Computed values

crystal; system; method; remark; result
free-standing (-111) slab of monoclinic (P21/c) HfO2 with 5 cation layers; 1 H2O(ads) per side per cell, cell area 44 Å²; r²SCAN+rVV10; not checked against measurements; "(d_1,2 − d_bulk)/d_bulk for cation planes numbered from the surface (mean over both sides of the slab) 0.1 %; (d_2,3 − d_bulk)/d_bulk for cation planes numbered from the surface (mean over both sides of the slab) 0.1 %"
free-standing (-111) slab of monoclinic (P21/c) ZrO2 with 2 cation layers; equilibrium in-plane lattice, per-area values based on the as-cut area, adsorbate-free; r²SCAN+rVV10; this method missed its lab check; (d_1,2 − d_bulk)/d_bulk for cation planes numbered from the surface (mean over both sides of the slab) 2.6 %